Simulation summary

Calculations on H abstraction from adsorbed Mo((CH3)3CN)2(N(CH3)2)2, giving Mo(CH3C(CH2)(CH3)N)((CH3)3CN)(N(CH3)2)2* and H*, on Mo(321) at a CH3 precoverage of 5.4 nm⁻² (1.67 nm² cell) with harmonic transition-state theory on rev-vdW-DF2 (remark: this method missed its lab check on clean surfaces' barriers; the layer rearranges into a higher form than its reference, and a lower one may exist; an adsorbed state may be short-lived; the search may have missed a lower arrangement of the layer; may be too fast, as any rise to the separated fragments isn't counted) yield a log₁₀ of the forward rate constant kf (s⁻¹) at 200 °C of 8.8, a log₁₀ of the forward rate constant kf (s⁻¹) at 300 °C of 9.5 and a log₁₀ of the forward rate constant kf (s⁻¹) at 400 °C of 10.0.
Calculations on the elementary step cyclo[C(CHCHO)CHCHCHCH]* → cyclo[C(CHCO)CHCHCHCH]* + H* on the Rh(100) surface with harmonic transition-state theory on r2SCAN+rVV10//rev-vdW-DF2 (remark: the same calculation in rev-vdW-DF2 missed its lab check on barriers) yield a log₁₀ of the forward rate constant kf (s⁻¹) at 200 °C of 8.6, a log₁₀ of the forward rate constant kf (s⁻¹) at 300 °C of 9.4, a log₁₀ of the forward rate constant kf (s⁻¹) at 400 °C of 10.0, a base-10 logarithm of the per-site reverse rate constant in s⁻¹ at 300 °C and unit coverages of 6.9 and a log10 γ at 300 °C, γ = reaction probability per gas-surface collision of 0.0.
Calculations on Ir–ring bond cleavage in Ir(cyclo[CCHCHCHCH])(CO)2* on Ir(211) to give adsorbed Ir(CO)2 and adsorbed cyclo[CCHCHCHCH] with harmonic transition-state theory on optB88-vdW//rev-vdW-DF2 (remark: the same calculation in rev-vdW-DF2 missed its lab check on barriers; an adsorbate's ring lies on the surface, and has nearly left its metal; no saddle, and the path may rise further) yield a log₁₀ of the forward rate constant kf (s⁻¹) at 200 °C of 7.4, a log₁₀ of the forward rate constant kf (s⁻¹) at 300 °C of 8.3 and a log₁₀ of the forward rate constant kf (s⁻¹) at 400 °C of 9.0.
Calculations on the reaction Ru(cymene)(tmm)* → Ru(cymene)* + tmm* on Ru(0001) precovered with 1.9 tmm per nm² (1.59 nm² cell, cymene: p-cymene, tmm: trimethylenemethane) with harmonic transition-state theory on r2SCAN+rVV10//rev-vdW-DF2 (remark: the same calculation in rev-vdW-DF2 missed its lab check on clean surfaces' barriers; only an estimate, as no saddle converged; may be too fast, as any rise to the separated fragments isn't counted) yield a log₁₀ of the forward rate constant kf (s⁻¹) at 200 °C of -1.8, a log₁₀ of the forward rate constant kf (s⁻¹) at 300 °C of 0.8, a log₁₀ of the forward rate constant kf (s⁻¹) at 400 °C of 2.7 and a log10(sr) at 300 °C, with sr the reactive sticking coefficient without blocking by the layer of -7.2.